First-principles data

cubic ScSi4Sn3 (Pm-3m), biaxial ε∥ = +0.75%, (001) plane
functional: DFT-PBE
density of states within about 0.2 eV of the Fermi level: 0.616 states/eV per atom
energy relative to the unstrained cell: 1.002 meV/atom
mean in-plane stress, positive in tension: 1.080 GPa

rhombohedral Ag2I3 (R-3c), P = 2 GPa
functional: DFT-PBE
calculated band gap: 0.00 eV